DFT results

DFT-r2SCAN run on YSc₃In₂N₆ (space group Amm2, No. 38), -1.2% biaxial strain in the (001) plane finished: a-axis lattice constant = 4.589 Å, cell length b = 4.589 Å, unit cell dimension c = 14.00 Å, crystallographic density D_x = 6.052 g/cc, mean distance to the closest neighbouring atom = 2.258 Å, distance from indium to the closest atom in its first coordination shell = 2.295 Å
DFT-HSE06 run on CsScS₂ (space group P6₃/mmc, No. 194) finished: a-axis lattice constant = 3.878 Å, unit cell dimension c = 15.84 Å, crystallographic density D_x = 3.895 g/cc, mean distance to the closest neighbouring atom = 2.825 Å
DFT-r2SCAN run on RuCoAg₂Al₆ (space group P3m1, No. 156) finished: a-axis lattice constant = 4.199 Å, unit cell dimension c = 10.36 Å, crystallographic density D_x = 5.641 g/cc, mean distance to the closest neighbouring atom = 2.500 Å, distance from aluminum to the closest atom in its first coordination shell = 2.445 Å, largest Al–ligand distance in the first coordination shell = 2.847 Å
DFT-r2SCAN run on Rh₆FeIr (space group P-3m1, No. 164) finished: a-axis lattice constant = 5.414 Å, unit cell dimension c = 8.662 Å, crystallographic density D_x = 13.07 g/cc, mean distance to the closest neighbouring atom = 2.655 Å